N-decorated Σ13 [001](320) symmetrical tilt boundary in fcc copper, 1.45 solute atoms per nm²; DFT (PBEsol) (remark: the same calculation in r2SCAN missed its lab check); lowest segregation energy E<sub>seg</sub>,min with respect to the most stable solute site in bulk Cu (negative if bound): -0.79 eV
Ba-alloyed SrTiO<sub>3</sub> perovskite with 3 Ba on the Sr sublattice per 4 formula units, lowest arrangement found, (001) film at -1% biaxial strain, space group P4mm, pseudocubic axes a ≤ b, single domain at 0 K and fixed strain; DFT (LDA) (remark: the same calculation in r2SCAN+rVV10 missed its lab check; functionals give different space groups; for one orientation of the dopants; the cell is polar, so this may be a frozen ferroelectric's response; omits the quantum motion that keeps real SrTiO3 non-polar); large-signal ε<sub>r</sub> (E ⊥ film plane, ±1 MV/cm): 46.9; polarisation response to a 1 MV/cm field normal to the film, in the less polarisable sense: 3.51 μC/cm²; stored energy density U (E = 1 MV/cm, out of plane, stiffer polarity): 1.68 J/cm³